When Ti3N2O3 in Cmc21 is calculated with GGA-PBE, the mean electron mass is 1.39 electron masses. We ran GLLB-SC on B3PAs2 in Imm2, #44 (remark: doubtful) and found that its mean electron mass is 0.30 electron masses. We ran GGA-PBEsol on ilmenite SnZnO3 (+2% biaxial strain in the (0001) plane) and found that its mean electron mass is 0.17 electron masses. When TiHfSrBaO6 in Pmmm, #47 is calculated with WC, the mean electron mass is 0.60 electron masses. We ran rev-vdW-DF2 on SnPb3O4 in Pm, #6 (-1% biaxial strain in the (001) plane) (remark: doubtful: the k-points may have missed a band edge, or a crossing of bands) and found that its mean electron mass is 0.48 electron masses. We ran GGA-PBE on TlKBr2 in P-3m1, #164 and found that its mean electron mass is 0.41 electron masses. When AlScO3 in Imma, #74 is calculated with DFT-LDA, the mean electron mass is 1.61 electron masses. We ran r2SCAN+D3(BJ) on ordered In0.5Ga0.5Se in P-6m2, #187 and found that its mean electron mass is 0.12 electron masses. We ran GGA-PBEsol on AlInGaN3 in C2/m, #12 (remark: doubtful) and found that its mean electron mass is 0.30 electron masses. When AlY2N3 in C2/m, #12 is calculated with PW91 (remark: doubtful), the mean electron mass is 0.26 electron masses. When SrSnO2 in P4mm is calculated with GGA-PBEsol, the mean electron mass is 0.38 electron masses. We ran rev-vdW-DF2 on Al3B5N8 in Pmm2, #25 (at 6 GPa) and found that its mean electron mass is 0.65 electron masses. We ran r2SCAN meta-GGA on monoclinic ZrO2 (+1.5% uniaxial strain along [010], other dimensions held) and found that its mean electron mass is 1.39 electron masses. We ran SCAN on cubic perovskite AlLaO3 (+1% uniaxial strain along [110]) and found that its mean electron mass is 0.55 electron masses. We ran r2SCAN meta-GGA on ZnCa5O6 in P-6m2, #187 (+1.5% biaxial strain in the (0001) plane) and found that its mean electron mass is 0.48 electron masses. We ran DFT-LDA on LiCoOSe in R3m (at 6 GPa) and found that its mean electron mass is 1.74 electron masses. We ran GGA-PBE on rutile MnF2 in P42/mnm and found that its mean electron mass is 0.53 electron masses. When HgZnS2 in Cm (+3% uniaxial strain along [010], other dimensions held) is calculated with DFT-LDA, the mean electron mass is 0.08 electron masses. We ran GGA-PBEsol on MgZn2In2O6 in R3m and found that its mean electron mass is 0.19 electron masses. When CrPCl in P3m1 is calculated with r2SCAN+rVV10, the mean electron mass is 0.94 electron masses. When zinc-blende CdS in F-43m (+0.75% biaxial strain in the (110) plane) is calculated with GLLB-SC, the mean electron mass is 0.17 electron masses. In the lab, unstrained CdS (phase not stated) shows an electron mass of 0.2 m_e (isotropic). When I-AuBr (+3.6% shear strain between [001] and [100]) is calculated with PBE+D3(BJ), the mean electron mass is 0.19 electron masses. We ran DFT-LDA on AlGa2InSb4 in Pm, #6 and found that its mean electron mass is 0.02 electron masses. When a two-dimensional crystal of AlN is calculated with GGA-PBEsol, the mean electron mass is 0.50 electron masses. We ran GGA-PBE on Zn2MgO3 in Cm, #8 (-2% uniaxial strain along [010]) and found that its mean electron mass is 0.22 electron masses. We ran DFT-LDA on Mo4Se5Te3 in Pm (remark: doubtful) and found that its mean electron mass is 0.66 electron masses. When PbSi9 in I-4, #82 (+5.4% shear strain between [110] and [001]) is calculated with GLLB-SC, the mean electron mass is 0.32 electron masses. We ran GGA-PBE on Ti2HfSiO8 in C2/m, #12 (-2% biaxial strain in the (001) plane) and found that its mean electron mass is 1.07 electron masses. We ran GGA-PBEsol on rock salt NaBr in Fm-3m, #225 and found that its mean electron mass is 0.31 electron masses. When ordered Mg0.25Zn0.75O in P3m1, #156 (-2.4% biaxial strain in the (0001) plane) is calculated with GGA-PBEsol (remark: doubtful: the differences between the cells may be largely numerical noise or rounding), the mean electron mass is 0.20 electron masses. When ordered BeI1.25Br0.75 in P1, #1 (at 1 GPa) is calculated with r2SCAN+rVV10 (remark: doubtful), the mean electron mass is 0.48 electron masses. We ran WC on TaScO4 in Cmmm, #65 (remark: doubtful) and found that its mean electron mass is 0.82 electron masses.